| Formula | Space group | Method | Result |
|---|---|---|---|
| La2SnAs | Cmcm | r²SCAN+rVV10 | elastic constant (C44) 22.9 GPa; elastic constant (C55) 67.5 GPa; elastic constant (C66) 29.3 GPa |
| VCrCo<sub>2</sub> | P4/mmm | r2SCAN | elastic constant (C11) 363 GPa; elastic constant (C12) 85.6 GPa; elastic constant (C13) 154 GPa; elastic constant (C33) 290 GPa; elastic constant (C44) 151 GPa; elastic constant (C66) 63.0 GPa |
| Sc2FeGe2 | C2/m | r2SCAN | elastic constant (C46) 2.7 GPa |
| MnIr<sub>5</sub>Al<sub>4</sub> | P4/mmm | r2SCAN | elastic constant (C11) 408 GPa; elastic constant (C12) 165 GPa; elastic constant (C13) 162 GPa; elastic constant (C33) 393 GPa; elastic constant (C44) 144 GPa; elastic constant (C66) 144 GPa |
| RuBiAs | P2<sub>1</sub>/c | r2SCAN | elastic constant (C11) 162 GPa; elastic constant (C12) 93.4 GPa; elastic constant (C13) 64.2 GPa; elastic constant (C22) 193 GPa; elastic constant (C23) 84.4 GPa; elastic constant (C33) 169 GPa |
| Y<sub>4</sub>In<sub>5</sub>Ga<sub>2</sub> | P2/m | r2SCAN | elastic constant (C46) 2.5 GPa |
| CsYSnBr<sub>6</sub> | P312 | r²SCAN+rVV10 | elastic constant (C11) 23.2 GPa; elastic constant (C12) 20.2 GPa; elastic constant (C13) 9.3 GPa; elastic constant (C33) 6.9 GPa; elastic constant (C44) 5.8 GPa; elastic constant (C15) 2.9 GPa |
| AgBS<sub>2</sub>O<sub>8</sub> | P4/ncc | r2SCAN | elastic constant (C11) 51.2 GPa; elastic constant (C12) 36.4 GPa; elastic constant (C13) 20.1 GPa; elastic constant (C33) 108 GPa; elastic constant (C44) 6.4 GPa; elastic constant (C66) 26.0 GPa |
| LaRhPdGa<sub>2</sub> | P4/nmm | r2SCAN | elastic constant (C11) 168 GPa; elastic constant (C12) 91.1 GPa; elastic constant (C13) 92.5 GPa; elastic constant (C33) 156 GPa; elastic constant (C44) 34.1 GPa; elastic constant (C66) 33.6 GPa |
| Y<sub>4</sub>NiMn<sub>3</sub>O<sub>12</sub> | P-1 | r²SCAN+U | elastic constant (C45) 1.8 GPa; elastic constant (C46) -1.1 GPa; elastic constant (C56) -0.1 GPa |
| Ir<sub>4</sub>Si<sub>5</sub> | P2<sub>1</sub>/m | r2SCAN | elastic constant (C46) 6.5 GPa |
| VPd<sub>2</sub>Au<sub>6</sub> | C2/m | r2SCAN | elastic constant (C44) 54.9 GPa; elastic constant (C55) 41.8 GPa; elastic constant (C66) 60.5 GPa; elastic constant (C15) 0.9 GPa; elastic constant (C25) 0.1 GPa; elastic constant (C35) 0.3 GPa |
| Sr<sub>4</sub>AlNbO<sub>8</sub> | P2<sub>1</sub>/c | r2SCAN | elastic constant (C44) 52.1 GPa; elastic constant (C55) 53.2 GPa; elastic constant (C66) 50.6 GPa; elastic constant (C15) -1.7 GPa; elastic constant (C25) -6.1 GPa; elastic constant (C35) -1.0 GPa |
| humboldtine (FeC<sub>2</sub>O<sub>4</sub>·2H<sub>2</sub>O) | - | r²SCAN+U+rVV10 | elastic constant (C46) -1.4 GPa |
| Sc8N5 | R-3m | r2SCAN | elastic constant (C11) 292 GPa; elastic constant (C12) 73.5 GPa; elastic constant (C13) 40.7 GPa; elastic constant (C33) 228 GPa; elastic constant (C44) 37.4 GPa; elastic constant (C14) -16.3 GPa |
| AgMoO2(PO4) | P21/c | r2SCAN | elastic constant (C44) 25.4 GPa; elastic constant (C55) 15.4 GPa; elastic constant (C66) 26.9 GPa; elastic constant (C15) 5.9 GPa; elastic constant (C25) -3.2 GPa; elastic constant (C35) -1.2 GPa |
| Fe3Rh2Ir4 | C2/m | r2SCAN | elastic constant (C11) 459 GPa; elastic constant (C12) 199 GPa; elastic constant (C13) 128 GPa; elastic constant (C22) 391 GPa; elastic constant (C23) 221 GPa; elastic constant (C33) 436 GPa |
| BaSr<sub>2</sub>In<sub>2</sub>Sb<sub>4</sub> | C2/m | r²SCAN+rVV10 | elastic constant (C46) -2.5 GPa |
| C<sub>30</sub>H<sub>24</sub>N<sub>4</sub> | P-1 | r²SCAN+rVV10 | elastic constant (C45) -2.6 GPa; elastic constant (C46) -3.0 GPa; elastic constant (C56) 2.4 GPa |
| Ca<sub>2</sub>MnGe<sub>2</sub> | C2/m | r2SCAN | elastic constant (C11) 86.2 GPa; elastic constant (C12) 33.0 GPa; elastic constant (C13) 31.4 GPa; elastic constant (C22) 123 GPa; elastic constant (C23) 19.7 GPa; elastic constant (C33) 120 GPa |
| Hf3Ti7Ga3Sb3 | P-62m | r2SCAN | elastic constant (C11) 228 GPa; elastic constant (C12) 123 GPa; elastic constant (C13) 47.3 GPa; elastic constant (C33) 245 GPa; elastic constant (C44) 62.6 GPa |
| La<sub>3</sub>Rh<sub>4</sub>Al<sub>2</sub> | C2/m | r2SCAN | elastic constant (C11) 120 GPa; elastic constant (C12) 79.1 GPa; elastic constant (C13) 82.8 GPa; elastic constant (C22) 144 GPa; elastic constant (C23) 78.8 GPa; elastic constant (C33) 126 GPa |
| C11H11N5O4 | P-1 | r²SCAN+rVV10 | elastic constant (C44) 8.3 GPa; elastic constant (C55) 10.9 GPa; elastic constant (C66) 12.6 GPa; elastic constant (C14) 3.3 GPa; elastic constant (C15) 5.6 GPa; elastic constant (C16) 4.1 GPa |
| La2Mg2Zn15 | R-3m | r2SCAN | elastic constant (C11) 158 GPa; elastic constant (C12) 47.6 GPa; elastic constant (C13) 38.8 GPa; elastic constant (C33) 151 GPa; elastic constant (C44) 52.9 GPa; elastic constant (C14) -4.8 GPa |